compound; case; theory; remark; result
pristine copper (111) substrate; "C atom (in C5H4; bonded to 2 C, and to 2 Cu of the surface) of the adsorbed product of the step C5H5* → C5H4* + H* (earlier: Cp is adsorbed alone), adsorption density 1.14 nm⁻²"; r2SCAN on r2SCAN+rVV10 geometries; the product may have lower forms; "ground-state Bader charge of C -0.26 e; final-state partial charge on C from Bader analysis, including the charge of the core hole -1.10 e; gain in QTAIM electron population of the adsorbate due to the core hole (exaggerates the charge transfer) 0.84"
monoclinic HfO2 with a fluorinated (001) face carrying bridging fluorine at an areal density of 7.6 nm⁻²; C atom (bonded to 3 H and Si, and to Hf of the surface) of intact adsorbed SiMe3(NHSiMe3), adsorption density 0.95 nm⁻²; r2SCAN on r2SCAN+rVV10 geometries; "one of several forms of this termination; the surface is metastable, as it has a lower form"; "ground-state Bader charge of C -0.75 e; final-state partial charge on C from Bader analysis, including the charge of the core hole -1.45 e; gain in QTAIM electron population of the adsorbate due to the core hole (exaggerates the charge transfer) 0.11"
a-SiO2 carrying 2.1 trimethylsilyloxy groups and 2.1 OH per square nanometre; "surface C atom (bonded to 3 H, and to C of the adsorbate; 0.2 Å below the adsorbate-free surface's top heavy atom) beside reacted 2,2,6,6-tetramethyl-3,5-heptanedione (enol) (turned into C12H23O2 (with CH3 from the slab, on Si)), adsorption density 0.69 nm⁻²"; r2SCAN on r2SCAN+rVV10 geometries; "one small patch, and a learned potential made the glass; the surface is metastable, as it has a lower form; other products may be lower"; "ground-state Bader charge of C 0.05 e; final-state partial charge on C from Bader analysis, including the charge of the core hole -1.10 e"
hydroxylated α-Al2O3(0001) (15.3 bridging OH/nm²); "C atom (in a molecule with no bond to the surface; bonded to 2 O and C) of intact adsorbed tBuCOOH, adsorption density 0.73 nm⁻²"; r2SCAN on r2SCAN+rVV10 geometries; less sure, as electrons probably drifted into a level that the hole pulls down; "final-state partial charge on C from Bader analysis, including the charge of the core hole 0.47 e; gain in QTAIM electron population of the adsorbate due to the core hole (exaggerates the charge transfer) 0.12"